Compound; System; Theory; Remark; Lattice thermal conductivity κ_L (300 K, 1e21 defects/cm³) [W/m-K]
4H-silicon carbide; Zr substituting for C, 4H polytype, C k site, charge state +2, Zr relaxed off-site, free-carrier scattering neglected, directionally averaged; HSE06 (partly with r2SCAN force constants) + T-matrix and Boltzmann transport; "the same calculation in r2SCAN missed its lab check on dopants that give free carriers; the defect's scattering is probably a little low; rough, as it's largely extrapolated to long waves; from a small supercell, whose images affect the defect strongly"; 40.9